When YAgO2 (P63/mmc) is calculated with SevenNet-l3i5+D3(BJ) (machine-learned potential), the volume is 16.7 Å³/atom. When PbSnBeSe3 (I4mm) is calculated with HSEsol, the volume is 24.4 Å³/atom. When KrF$_3$ (P2$_1$/c, monoclinic) (at 1.5 GPa) is calculated with PET-MAD-S 1.6+D3(BJ) (machine-learned potential), the volume is 15.3 Å³/atom. We ran r2SCAN on HgGa$_2$S$_2$Se$_2$ (P1, triclinic) and found that its volume is 24.6 Å³/atom.